Calculated properties

formula; space group; theory; remark; maximum local magnetic moment [Bohr magnetons]; saturation magnetisation μ_0M_s [T]; E(lowest non-FM order) − E(FM) [meV per magnetic atom]
triclinic Ca₇MnTaW₇O₃₂; #1; r2SCAN+U+rVV10; the magnetic order is undecided; 3.39; 0.08; 0.0